Simulation summary

Pd diffusion along the Σ5 (310)[001] symmetric tilt grain boundary in fcc Au by RPBE (remark: the same calculation in r2SCAN missed its lab check) -> migration energy of the substitutional palladium–gold vacancy complex along [001] 0.64 eV, migration energy of the substitutional palladium–gold vacancy complex along [1-30] 0.64 eV